Simulation summary

Task: estimate the r2SCAN result for LaAg$_{2}$ (No. 63).
Answer: width of the hyperbolic frequency range 0.00 eV and absorptive part ε$_{2}$ of the interband dielectric function averaged from 800 to 2500 nm 29

Q: What does r2SCAN give for Mg$_{2}$Ag$_{2}$Ga$_{3}$ (No. 12)?
A: The volume is 18.4 Å^3/atom.

Task: estimate the r2SCAN+rVV10 result for Mg(SCN)2·4H2O (P21/c).
Answer: electron mass in a direction 5° away from the perpendicular to the b–c plane 0.75 m_e, conduction-band effective mass along b 0.87 m_e and effective mass of electrons at an angle of 5° to the crystallographic c axis 0.93 m_e

Task: estimate the r2SCAN+rVV10 result for Ag$_{2}$AsTeS$_{4}$ (No. 1).
Answer: spectral reflectance R(λ) at 450 nm 28 %, spectral reflectance R(λ) at 550 nm 27 %, spectral reflectance R(λ) at 633 nm 26 % and spectral reflectance R(λ) at 650 nm 26 %

Task: estimate the r2SCAN result for TiRhZnAl (F-43m).
Answer: spectral reflectance R(λ) at 450 nm 47 %, spectral reflectance R(λ) at 550 nm 54 %, spectral reflectance R(λ) at 633 nm 59 % and spectral reflectance R(λ) at 650 nm 59 %

Q: What does r2SCAN give for EuCu4P3 (P4/mmm)?
A: The d ln M/d ln V is 0.06 and the hydrostatic bulk modulus is 110 GPa.

Q: What does r2SCAN+rVV10 give for BaMg$_{2}$MnSe$_{4}$ (No. 63)?
A: The average Bader charge of Ba is 1.43 e, the average Bader charge of Mg is 1.69 e, the average Bader charge of Mn is 1.03 e and the average Bader charge of Se is -1.46 e.

Q: What does r2SCAN give for Ta4MnSi3 (I4/mcm)?
A: The DOS at the Fermi level (SOC included) is 0.30 per eV per atom and the atomization energy per atom with SOC is 6.49 eV/atom.

Task: estimate the r2SCAN result for Y4HfN5 (I4).
Answer: imaginary part of the dielectric constant due to interband transitions at 0.5 eV 16, imaginary part of the dielectric constant due to interband transitions at 0.75 eV 3.5, imaginary part of the dielectric constant due to interband transitions at 1 eV 1.4, imaginary part of the dielectric constant due to interband transitions at 1.25 eV 0.78, imaginary part of the dielectric constant due to interband transitions at 1.5 eV 0.58 and imaginary part of the dielectric constant due to interband transitions at 2 eV 0.15

Task: estimate the r2SCAN+U+rVV10 result for Cs$_{3}$SrMn$_{2}$Br$_{9}$ (No. 164).
Answer: energy above the convex hull 29 meV per atom and D$_{calc}$ 4.28 g/cm3

Task: estimate the r2SCAN+rVV10 shifted to the HSE06 gap result for C$_{2}$H$_{4}$N$_{2}$O$_{4}$ (No. 2).
Answer: refractive index at 589 nm in a direction 41° from the b axis 1.40, principal index of refraction at λ = 589 nm with vibration direction 19° from c 1.73 and n (λ = 589 nm, E at 50° to a) 1.76

Task: estimate the r2SCAN result for chalcopyrite CuAlS2 (I-42d).
Answer: bulk-to-shear modulus ratio 2.31, compressional wave velocity 6.31 km s⁻¹, speed of sound (transverse waves) 3.31 km s⁻¹, mean sound speed 3.70 km s⁻¹, θ$_{Debye}$ 418 K and minimum lattice thermal conductivity κ$_{min}$ 1.0 W/m-K

Q: What does r2SCAN give for Pd$_{2}$CuGe$_{4}$ (No. 166)?
A: The Bader volume averaged over Pd sites is 18.1 Å3, the Bader volume averaged over Cu sites is 13.0 Å3 and the Bader volume averaged over Ge sites is 17.4 Å3.

Q: What does r2SCAN give for Rb$_{2}$Sr(TeO$_{3}$)$_{2}$ (No. 166)?
A: The m* of holes parallel to the (001) plane is 9.5 m_e and the m$_{h}$* along c is 3.9 m_e.

Task: estimate the r2SCAN result for MgZrCoNi (No. 216).
Answer: calculated energy gap 0.00 eV

Task: estimate the r2SCAN result for CoRhSn$_{4}$ (No. 15).
Answer: Fermi-level DOS projected onto Co 3d orbitals (per eV per Co atom) 0.50, Fermi-level DOS projected onto Rh 4d orbitals (per eV per Rh atom) 0.19, Fermi-level DOS projected onto Sn 5s orbitals (per eV per Sn atom) 0.034 and Fermi-level DOS projected onto Sn 5p orbitals (per eV per Sn atom) 0.21

Q: What does r2SCAN give for Y$_{4}$Au$_{3}$Ge (No. 25)?
A: The imaginary part of the dielectric constant due to interband transitions at 0.5 eV is 71, the imaginary part of the dielectric constant due to interband transitions at 0.75 eV is 37, the imaginary part of the dielectric constant due to interband transitions at 1 eV is 26, the imaginary part of the dielectric constant due to interband transitions at 1.25 eV is 24, the imaginary part of the dielectric constant due to interband transitions at 1.5 eV is 23 and the imaginary part of the dielectric constant due to interband transitions at 2 eV is 13.

Task: estimate the r2SCAN+rVV10 result for BaUZrS$_{6}$ (No. 163).
Answer: unsigned quadrupole coupling constant (QCC) of S 2.64 MHz and highest NQR transition frequency for S 1.40 MHz

Q: What does r2SCAN give for Pd4Ag3Au (I4/mmm)?
A: The imaginary part of the dielectric constant due to interband transitions at 3 eV is 11 and the imaginary part of the dielectric constant due to interband transitions at 5 eV is 4.7.

Task: estimate the r2SCAN result for Cs$_{3}$KTc$_{2}$O$_{8}$ (No. 12).
Answer: energy above the convex hull 0.0 meV per atom, cohesive energy 4.59 eV/atom and D$_{calc}$ 4.20 g/cm3

Q: What does r2SCAN+U give for γ-trititanium pentaoxide?
A: The E$_{VBM}$ − E$_{VBM}$(opposite spin) is 3.49 eV and the conduction band edge splitting ΔE$_{c}$ between spin channels is 0.31 eV.

Q: What does r2SCAN give for Ni$_{7}$In$_{3}$ (No. 12)?
A: The Bader volume averaged over Ni sites is 12.4 Å3 and the Bader volume averaged over In sites is 14.8 Å3.

Q: What does r2SCAN give for LaY2Sc2 (P4/mbm)?
A: The N(E$_{F}$) is 1.06 per eV per atom.

Task: estimate the r2SCAN+U shifted to the HSE06 gap result for Na2FeU2(C2O4)6·4H2O (P-1).
Answer: calculated onset energy in excess of the band gap E$_{g}$ 0.80 eV, direct optical absorption onset E$_{onset}$ at 10 μm⁻¹ 5.45 eV, direct contribution to the absorption coefficient at 589 nm 0.00 per μm and ideal solar cell efficiency for a 0.5 μm thick absorber with direct absorption only 3.9 %